First-principles data

We ran r2SCAN+rVV10 on the band of the Si-O stretch of OH bonded to Hf and Si (one mode per cell) at the reacting site after the step Hf-O-H* + SiCl4 → Hf-O-SiCl3* + HCl (earlier: HfCl4 binds at O-H and loses Cl as HCl, then H2O replaces the grafted group's Cl with OH, releasing HCl (three times)) on SiO2(101) (α-cristobalite, 4.9 single silanols/nm²) (in-plane cell area of 1.6 nm²) (remark: the product may have lower forms) and found that its avg. bond length (stretching bonds) is 1.672 Å and its Cartesian IFC between the bonded atoms in the bond direction is 19.5 eV/Å².